{"compound": "MoSiW", "space_group": "F-43m", "system": "at the lattice parameters of WRuSi", "method": "PBEsol", "mean distance to the closest neighbouring atom [Å]": 2.499, "Mo-site bond length averaged over the 8 nearest neighbours [Å]": 2.499}
{"compound": "wurtzite CdS", "space_group": "P63mc", "system": "+1.5% biaxial strain in the (0001) plane, other dimensions held", "method": "PBEsol", "mean distance to the closest neighbouring atom [Å]": 2.551, "shortest center-to-vertex distance in the Cd coordination polyhedron [Å]": 2.551, "distance from Cd to its farthest first-shell neighbor [Å]": 2.553}